Calculated properties

Crystal; Symmetry; System; Theory; Remark; Surface energy per unit area [J m⁻²]
Ga2SiSe; I-42d; (110) surface, 8.0 Å film; LDA; doubtful: it includes the strain energy of another functional's geometry; 0.8